PbTiO$_{3}$ (PTO) (space group R$\bar{3}$c, No. 167); TASK; theoretical band gap 2.38 eV
Ti$_{2}$PBi (space group P6$_{3}$/mmc, No. 194), at the lattice parameters of Ti$_{2}$PSb; r2SCAN; theoretical band gap 0.00 eV
ordered In$_{0.5}$Al$_{0.5}$P$_{0.5}$Sb$_{0.5}$ (space group P2$_{1}$/m, No. 11); HSE06; theoretical band gap 0.00 eV
MgAgAlSe$_{3}$ (space group Cm, No. 8), -2% strain applied along the [010] axis; evGW0@r2SCAN; theoretical band gap 2.30 eV